Computed values

Crystal, Symmetry, Case, Method, Remark, Result
Sr3InO, Pm-3m, "+2% biaxial strain in the (001) plane, other dimensions held", GGA-PBEsol, -, "average DOS within approximately ±0.2 eV of the Fermi level 0.945 states/eV per atom; Drude ħω_p (rms average over x, y and z) 2.852 eV; ab-plane unscreened plasma frequency 2.781 eV; ħω_p,c 2.989 eV; directionally averaged resistivity–mean free path product 22.33 10⁻¹⁶ Ω m²; bulk resistivity × MFP, basal plane 24.18 10⁻¹⁶ Ω m²"
ordered Hg0.5Zn0.5SnSb2, I-4, -, GAM, -, lowest ω_opt(Γ) (< 0 if imaginary) 33.26 cm⁻¹
CaAuZn2Pb, I4mm, -, HSE, -, lowest ω_opt(Γ) (< 0 if imaginary) 44.43 cm⁻¹
ordered Sn0.5Si0.5S2, I-4, at the lattice parameters of GeSiS4, r²SCAN, -, avg. NN distance rNN 2.162 angstrom; ⟨d⟩ from the Sn site to its 4 NNs 2.404 angstrom
Li2PdGa, F-43m, -, GGA-PBEsol, -, mean atomic volume 13.6 Å³/atom
CaAl2Ga2O7, P-1, -, r²SCAN, doubtful, harmonic average of the effective mass of holes over crystal directions 1.801 m_e
Ti5Mo3, P4/mmm, -, PET-MAD-S 1.6 (machine-learned potential), -, mean atomic volume 16.4 Å³/atom
Li3Cl2At, Imm2, biaxially strained by -2.4% in the (001) plane, GGA-PBEsol, -, lowest ω_opt(Γ) (< 0 if imaginary) 50.36 cm⁻¹; ε∞ (isotropic average) 3.149; long-wavelength refractive index n∞ averaged over polarisation directions 1.774
HfTi3Si2C6, P3m1, -, HSE, -, calculated energy band gap 1.39 eV
BeZn2CdTe4, P-42m, -, GGA-PBEsol, -, mean atomic volume 27.8 Å³/atom
GeAs2Te4, R-3m, +1.2% biaxial strain in the (0001) plane, LDA (VWN), -, calculated min. direct gap 0.205 eV
SnB2O3Br2, P31m, -, r²SCAN+rVV10, -, lowest ω_opt(Γ) (< 0 if imaginary) -110.7 cm⁻¹